formula  symmetry  case  functional  result
NbNiGe  Pnma  r2SCAN structure, axes b < a < c  LAK  ballistic conductance per area (across the (111) plane) 0.356 ×10¹⁵ S/m²
C15b MgCu4Sn  -  r2SCAN structure  HSE06  ballistic conductance per area (across the (001) plane) 0.302 ×10¹⁵ S/m²; ballistic conductance per area (across the (110) plane) 0.317 ×10¹⁵ S/m²; ballistic conductance per area (across the (111) plane) 0.304 ×10¹⁵ S/m²
Lu3Ir2Ge3  Cmcm  r2SCAN structure, axes a < b < c  LAK  ballistic conductance per area (across the (111) plane) 0.357 ×10¹⁵ S/m²
hexagonal Sc5Pt9Si7  P-6  r2SCAN structure  LAK  ballistic conductance per area (across the (0001) plane) 0.147 ×10¹⁵ S/m²; ballistic conductance per area (across the (10-10) plane) 0.0869 ×10¹⁵ S/m²; ballistic conductance per area (across the (11-20) plane) 0.0873 ×10¹⁵ S/m²; ballistic conductance per area (across the (10-11) plane) 0.139 ×10¹⁵ S/m²